According to DFT (PBEsol), CdMnS2 (space group Cm) (-1.6% uniaxial strain along [010]) has a maximum local spin moment of 4.082 Bohr magnetons, a strain-induced change in total energy of 0.898 meV per atom and a stress along the uniaxial loading direction (positive for tension) of -0.780 GPa.

According to DFT (r2SCAN), SnSi₅N₈ (space group No. 6) (remark: doubtful) has a formation energy per atom of -0.98 eV atom⁻¹.

At the DFT (LDA) level, TiOHCl (space group Pmm2) (-0.8% biaxial strain in the (001) plane) shows a near-Fermi-level density of states (DOS, window half-width ≈ 0.2 eV) of 0.584 states/eV per atom, an average band velocity magnitude at EF of 1.832 10⁵ m/s, a spin polarisation in the vicinity of the Fermi level of -22.03 % and a maximum local spin moment of 0.201 Bohr magnetons.

At the DFT (PBE) level, YScInN₃ (space group No. 156) shows an elastic constant C33 of 325.2 GPa, an elastic constant C44 of 77.95 GPa, a Poisson's ratio (Voigt–Reuss–Hill average) of 0.264, a longitudinal sound velocity vl (polycrystalline) of 6.962 km/s, a polycrystalline transverse sound velocity of 3.945 km/s and an elastic Debye temperature θD of 553.4 K.

According to PET-OMAD-S (machine-learned potential), SnGe4Te5 (space group Cm) (-1.2% uniaxial strain along [100]) has a volume of 26.9 Å3/atom.

According to MACE-MPA-0 (machine-learned potential), an ultrathin sheet of MgI₂ (uniaxial ΔL/L0 = +0.8% along the in-plane direction orthogonal to a shortest lattice vector) has a strain-induced change in total energy of 0.279 meV per atom and a σ2D (uniaxial, tensile positive) of 0.216 N/m.

At the GW (G0W0 from PBE) level, WZ AlAs shows a computed smallest valence-to-conduction band gap at the same k-point of 2.595 eV. In the lab, AlAs (F-43m) shows a smallest direct gap of 3.0 eV (298 K).

At the RPBE level, RuCo₂Si₆ (space group No. 71) shows a near-Fermi-level density of states (DOS, window half-width ≈ 0.2 eV) of 0.438 states/eV per atom.